First-principles data

[PBEsol] Ag2HgGeSe3Te (Cm, monoclinic), (010)-oriented surface, 8.4-Å-thick slab: ionization potential = 5.62 eV